First-principles data

At the r2SCAN+rVV10 level, CuZnBeInSe<sub>4</sub> (space group I-4) shows a theoretical density of 5.42 g/cc, an energy above the convex hull of competing phases of 21 meV/atom and an atomisation energy per atom of 3.58 eV atom⁻¹.

According to r2SCAN, Sr<sub>2</sub>Ca<sub>6</sub>Ir (space group Fm-3m) has a shear modulus μ of 10 GPa and a Young's modulus E of 24 GPa.

At the r2SCAN+rVV10 level, CuHg<sub>2</sub>GaS<sub>4</sub> (space group I-4) shows a V/N of 22 A^3/atom.

According to r2SCAN+rVV10, Ag<sub>2</sub>SnSeS<sub>2</sub> (space group Cmc2<sub>1</sub>) has an enthalpy of formation of -0.3 eV atom⁻¹.

At the r2SCAN level, Dy<sub>3</sub>SnC (space group Pm-3m) shows a resistivity ρ at 300 K of 34 μΩ·cm.

At the r2SCAN, without spin-orbit coupling, over all directions level, antiperovskite Ca3BiN (space group Pm-3m) shows a conduction-band effective mass of 0.28 m0.

According to HSE06, Cu<sub>2</sub>ZnSnTe<sub>2</sub>Se<sub>2</sub> (space group C2) has a calculated direct gap E<sub>g</sub>^dir of 0.56 eV.

According to r2SCAN, Mg6SiO8 (space group Fm-3m) has a r2SCAN electronic dielectric constant of 2.87.

In experiments on GeS (Pnma), the formation enthalpy is -0.358 eV/atom (298 K). According to HSE06+D3, orthorhombic germanium(II) sulfide (space group Pnma) has an enthalpy of formation of -0.3 eV atom⁻¹.

At the r2SCAN level, Sc<sub>2</sub>AsS (space group R-3m) (spin-orbit: if heavy) shows a lowest principal value of ρ<sub>e</sub>-ph at 300 K from r2SCAN with any correction for spin-orbit interaction of 17.14 μΩ·cm, a maximum-to-minimum directional resistivity ratio from r2SCAN with any spin-orbit coupling correction of 1.10, a Ziman resistivity ρ<sub>e</sub>-ph at T = 77 K (r²SCAN plus SOC correction, if any) of 1.93 μΩ·cm, a relative increase in electron-phonon resistivity with temperature at 300 K in r²SCAN (spin-orbit correction included, if any) of 0.384 % per K, a τ<sub>Drude</sub>(300 K) of 11.0 fs and an unscreened plasma frequency ω<sub>p</sub> from the r²SCAN functional of 4.93 eV.

At the r2SCAN+rVV10 level, cesium metatitanate (space group Cmcm) shows a theoretical density of 5.18 g/cc, an energy above the convex hull of competing phases of -31 meV/atom and an atomisation energy per atom of 5.18 eV atom⁻¹.

At the phonons alone in r2SCAN, at 300 K level, YZr<sub>2</sub>Ru<sub>3</sub> (space group P-3m1) (spin-orbit: if heavy) shows a phonon-limited electrical resistivity at 300 K of 4.26 μΩ·cm and an electronic mean free path ℓ at T = 300 K from r²SCAN, with any spin–orbit coupling correction included of 36.8 nm.